Simulation summary

| Crystal | System | Functional | Remark | Result |
|---|---|---|---|---|
| clean W(110) surface | reaction Mo(CO)6 → Mo(CO)5* + CO* at a full inhibitor layer of 1-hexyne (bound by BuCCH → C6H9* + ½ H2; 5.4 per nm²), at a gas pressure of 10 Pa, in a 1.48 nm² simulation cell | transition-state theory on rev-vdW-DF2//r2SCAN+rVV10 | not checked against measurements; from a constrained structure, not a true saddle; with estimated vibrations | Arrhenius activation energy of the surface reaction starting from the adsorbed state at 250 °C 4.72 eV; log10 of the first-order rate constant for reaction of the adsorbed species, in s⁻¹, at 250 °C -35.5; log10 of the reaction probability at 250 °C -49.8 |
| gas-phase ion-pair formation e⁻ + SnMeCl2 → SnCl2⁻ + CH3⁺ + e⁻ | - | PBE0-D3(BJ)//ωB97X-D3(BJ) | not checked against measurements | thermochemical threshold at 0 K 9.37 eV |
| hydrolysis of the Nb–O bond in the Nb₂O₅ cluster model NbO(OH)₂-ONbO(OH)₂ by H2O in aqueous solution | model with 3 extra explicit waters, bond hydrolysis in pure water | ωB97M-V/SMD//B3LYP-D4 | this method missed its lab check; the change with temperature is unreliable; the metal has fewer neighbors than in many solids, so may react far more easily than its film; the metal may hold too few waters; ωB97M-V's barriers on metals are below measured ones; forms with a further bridge, which can be much lower, were left out | Gibbs free energy barrier at 80 °C (largest rise from the reactants or any preceding minimum) 52.7 kJ/mol; lg(k/s⁻¹) per bond from Eyring theory in pure H2O at 80 °C 5.1; Gibbs free energy barrier at 160 °C (largest rise from the reactants or any preceding minimum) 60.2 kJ/mol; lg(k/s⁻¹) per bond from Eyring theory in pure H2O at 160 °C 5.7 |
| gaseous (CF3)2CO | name: hexafluoroacetone | B2GP-PLYP-D3(BJ)//ωB97X-D3(BJ) | not checked against measurements | E(neutral) − E(anion) with both at the neutral equilibrium geometry 0.51 eV; anion VDE 2.07 eV |
| H at an interstitial site in amorphous InGaZnO₄ formed by cooling at 3 K/ps | structure 5, 168 atoms per cell, EF = EC, μ = ½E(H₂) | HSE06 | a learned potential made the glass; not checked against measurements; includes a lasting rearrangement of the glass | most-stable-site formation energy (charge -1, OH plus two adjacent trapped electrons) 0.48 eV |
| amorphous indium-gallium oxide (1:1 In:Ga) | Ga atom (neighbours O at 1.84, 1.84 and 1.89 Å; H at 1.66 Å; nearest metal Ga at 3.12 Å; 1.66 Å from the defect) at an O vacancy holding one H (charge -1; as H on metal; the missing O was bonded to 1 In and 2 Ga; nearest metals Ga at 1.9 Å, Ga at 2.1 Å, In at 2.2 Å, In at 3.5 Å and Ga at 3.7 Å) | r2SCAN | such values missed their lab check; a learned potential made the glass; metals trap two of the electrons, and in HSE06 such forms are almost never as stable as charge +1 | C_Q(⁷¹Ga) -13.7 MHz; electric field gradient asymmetry parameter 0.51 |
| α-gallium nitride | hydrogen-germanium pair (Hᵢ–Ge_Ga), μ_tot(q = +1) = 1 μB, μ_tot(q = 0) = 0 μB, q = +1 in a metastable atomic configuration | r2SCAN | one charge is never the lowest (negative U); the pair isn't bound at some charges; such values missed their lab check | E_rel (q = +1, from the q = 0 geometry) 0.85 eV; Huang–Rhys factor on the q = +1 potential energy surface, starting from the q = 0 structure 22; effective phonon energy at charge +1, +1/0 configuration coordinate 35 meV; E_rel (q = 0, from the q = +1 geometry) 1.13 eV; Huang–Rhys factor on the q = 0 potential energy surface, starting from the q = +1 structure 22; effective phonon energy at charge 0, +1/0 configuration coordinate 48 meV |
| ligand-exchange pathway from WCl₅ + SiH₂I₂ to WCl₄I + SiH₂ClI in the gas phase | - | transition-state theory with Eckart tunneling on r2SCAN-D4//ωB97X-D3(BJ) | not checked against measurements; strong spin-orbit coupling is left out | decadic logarithm of the reaction rate constant in cm³ per molecule per second at 100 °C in the high-pressure limit -23.1; decadic logarithm of the reaction rate constant in cm³ per molecule per second at 200 °C in the high-pressure limit -21.5; decadic logarithm of the reaction rate constant in cm³ per molecule per second at 300 °C in the high-pressure limit -20.4; decadic logarithm of the reaction rate constant in cm³ per molecule per second at 400 °C in the high-pressure limit -19.6 |
| Si(111) capped by a monolayer of H, one on each topmost Si | etch step (*Si)3SiH + Br2(g) → (*Si)2SiHBr + *SiBr (Br2 breaking the Si-Si back bond), A = 1.15 nm² per surface cell | RPBE//r2SCAN+rVV10 | r2SCAN+rVV10 missed its lab check on barriers; a lower path may exist | energy barrier from the adsorbed state 1.09 eV; saddle-point energy relative to the separated reactants 1.19 eV; Ea,overall (largest rise from any state to a later one) 1.32 eV |
| gas-phase reaction Si(CH3)2(N(CH3)2)2 + cyclo[OSiH2OSiH2OSiH2] → Si(CH3)2(N(CH3)2)(OSiH2OSiH2OSiH2N(CH3)2) | second reactant: a molecular model of a siloxane ring of three Si; surface modeled: silica | transition-state theory with Eckart tunneling on ωB97M-V//ωB97X-D3(BJ) | not checked against measurements | log10 of the fraction of collisions leading to reaction at 100 °C (high-pressure limit) -16.6; log10 of the fraction of collisions leading to reaction at 200 °C (high-pressure limit) -14.8; log10 of the fraction of collisions leading to reaction at 300 °C (high-pressure limit) -13.6; log10 of the fraction of collisions leading to reaction at 400 °C (high-pressure limit) -12.7 |
| gas-phase dissociative ionization e⁻ + VO(OiPr) → VO⁺ + OiPr + 2 e⁻ | - | B2GP-PLYP-D3(BJ)//ωB97X-D3(BJ) | not checked against measurements | thermochemical threshold at 0 K 11.30 eV |
| (001) face of bare monoclinic HfO₂ | ordered monolayer of the thiol C8H18S (R-SH → RS* + H*, R = octyl, H* on a surface anion), molecular coverage 3.79 nm⁻², 1 per periodic cell | rev-vdW-DF2 | this kind of calculation missed its lab check; such changes were mostly too negative | work function shift relative to the uncoated surface, from the vacuum potential step in the absence of band bending -1.23 eV |
| gas-phase reaction ZnHEt → Zn + C2H6 | - | r2SCAN-D4//PBE0-D3(BJ) | not checked against measurements | 298 K reaction enthalpy -31.1 kJ/mol |
| amorphous indium gallium zinc oxide (In:Ga:Zn = 1:2:1 in atomic ratio) with interstitial fluorine | site occupied as fluoride at defect charge -1, F lying 2.05 and 2.14 Å from two Zn cations and 2.38 Å from one In, electron chemical potential at the CBM, ½F₂ reference state | r2SCAN | a learned potential made the glass; not checked against measurements; one site in one model | formation energy in charge state -1 -3.23 eV |
| P42/nmc tetragonal HfO₂, Gd on 12.5% of cation sites, compensating O vacancies on 3.12% of O sites | epitaxially strained to the (111) plane of the polar phase at +2% biaxial strain, in its own lowest-energy orientation, single Hf₂₈Gd₄O₆₂ SQS | PBEsol | the same calculation in r2SCAN+rVV10 missed its lab check; the tetragonal cell is distorted, and is tetragonal only on average | average clamped static dielectric constant 35.0; out-of-plane static permittivity at fixed strain, fourfold axis about 55° from the film normal 27.1; smallest principal component of the clamped static dielectric tensor 26.1; intermediate principal static κ at fixed strain 34.1; largest principal static dielectric constant at fixed strain 44.9 |
| gas-phase reaction Ga(NHtBu)3 → Ga(NH2)(NHtBu)2 + Me2C=CH2 | - | CCSD(T)//PBE0-D3(BJ) | not checked against measurements | enthalpy of activation at 298 K (one step) 274.3 kJ/mol |
| gaseous ZrCl3Br⁻ | doublet, anion of: bromotrichlorozirconium | ωB97X-D3(BJ) | - | vibrational zero-point energy 0.104 eV; lowest harmonic vibrational frequency 49 cm-1; highest harmonic vibrational frequency 359 cm-1 |
| the aqueous conversion of [Al(OH)3(H2O)2] (trigonal bipyramidal, singlet) to [Al(OH)3(H2O)] (tetrahedral, singlet) | balanced by liquid water | LC-ωPBE-D3(BJ)/SMD//B3LYP-D4 with no outer waters | not checked against measurements | ΔG° at 25 °C -7.1 kJ/mol |
| the gas-phase reaction HfCpCl3 + SiH(OSiH3)3 → HfHCpCl2 + SiCl(OSiH3)3 | second reactant: a molecular model of a hydride; surface modeled: silica | transition-state theory with Eckart tunneling on ωB97M-V//ωB97X-D3(BJ) | not checked against measurements; another of the model's groups binds in the highest saddle, which may lie too low | log10 of the fraction of collisions leading to reaction at 100 °C (high-pressure limit) -17.8; log10 of the fraction of collisions leading to reaction at 200 °C (high-pressure limit) -15.8; log10 of the fraction of collisions leading to reaction at 300 °C (high-pressure limit) -14.4; log10 of the fraction of collisions leading to reaction at 400 °C (high-pressure limit) -13.5 |
| gas-phase dissociation InMe2(SiMe3) → InMe(SiMe3) + CH3 | - | r2SCAN-D4//ωB97X-D3(BJ) | not checked against measurements | bond dissociation energy at 0 K 2.38 eV |
| pristine TiN(100) | RuO4 adsorbed on a full inhibitor layer of pyrrole (bound by pyrrole → C4H4N* + ½ H2; 3.9 per nm²), slab cell with a surface area of 1.78 nm² | r2SCAN+rVV10 | the inhibitors move aside, over an unknown barrier | shortest distance from the molecule's O to the surface's Ti 1.75 Å; z(Ru, precursor) − z(top heavy atom, undisturbed layer) -1.4 Å; q_Bader of the adsorbed molecule -1.81 e |
| amorphous Ga₂O₃ | O atom (bonded to 3 Ga; 2.92 Å from the defect) at an O vacancy (charge 0; the missing O was bonded to 3 Ga; nearest metals Ga at 1.1 Å, Ga at 1.7 Å, Ga at 2.6 Å, Ga at 3.1 Å and Ga at 3.5 Å) | HSE06 on r2SCAN geometries | such values missed their lab check; a learned potential made the glass | C_Q(¹⁷O) 6.75 MHz |
| Ge(100)-(2×1) with 0.5 ML OH and 0.5 ML H (one of each on every dimer, OH all on one side of the row) | band of the Ge-O stretch of O bonded to Ge and Hf (mixed with the Hf-O stretch of O bonded to Ge and Hf; one mode per cell) at the reacting site after the step O-H* + Hf(NEtMe)4 → O-Hf(NEtMe)3* + HNEtMe, A_cell = 1.3 nm² | PBEsol | the product may have lower forms | mean bond length ⟨r⟩ of the stretching bonds 1.774 Å |
| O vacancy with added NH near the interface of amorphous Al₂O₃ on amorphous InGa₃Zn₂O₈ | 0.7 Å into the a-Al₂O₃ from interface 1 | r2SCAN | one site in one model; a lower structure may be missing; includes a wider rearrangement of the stack; not checked against measurements | NH binding energy (positive = bound) vs. the free radical, charge state +2 before and after 2.05 eV; BE w.r.t. free NH radical (EF at amorphous InGa₃Zn₂O₈ VB maximum, positive = bound) 2.05 eV; NH binding energy Eb (vs. free radical, positive = bound, EF at a-InGa₃Zn₂O₈ midgap) 2.81 eV; binding energy relative to an isolated NH radical (positive if bound) with the Fermi level at the conduction band minimum of amorphous InGa₃Zn₂O₈ 4.51 eV |